Computed values

CsYIn2I4Br2 [P1, No. 1], +2% strain along [001], no Poisson relaxation; PBEsol; lowest Γ-point phonon frequency excluding acoustic modes (imaginary reported as negative): 24.45 cm-1; mean high-frequency relative permittivity: 4.350; n∞ (orientational average): 2.086
fcc palladium, -0.75% (111) biaxial strain; LDA; bulk resistivity × MFP, basal plane: 3.836 10⁻¹⁶ Ω m²; ρλ along the c-axis: 4.471 10⁻¹⁶ Ω m²; strain energy per atom: 1.582 meV per atom; mean in-plane stress (negative in compression): -2.705 GPa
zinc telluride [P6_422, No. 181], [0001] axis strained uniaxially by +0.75%; DD-RSH-CAM; computed direct band gap: 1.383 eV [measured: unstrained ZnTe (F-43m): band gap 2.26 eV (bulk)]
InAl3AsBi3 [Amm2, No. 38]; r2SCAN; formation enthalpy: -0.12 eV atom⁻¹
chalcopyrite magnesium silicon diphosphide, +2% strain along [110], no Poisson relaxation; DD-r²SCANH; computed direct band gap: 2.220 eV [measured: unstrained MgSiP2 (chalcopyrite, I-42d): band gap 2.03 eV (298 K, pseudodirect, E perpendicular to c, photoconductivity)]
TiCoIrAl [Pmmm]; PBEsol; νH: 0.316; longitudinal wave speed cL in a polycrystal: 5.708 km s⁻¹; polycrystalline shear wave velocity: 2.963 km s⁻¹; Debye temperature ΘD from the average sound velocity: 418.0 K
CsRbCaI4 [I4mm, No. 107]; LDA; formation enthalpy: -1.92 eV atom⁻¹
YCu3Ge [P4mm, No. 99]; GAM; formation enthalpy: -0.11 eV atom⁻¹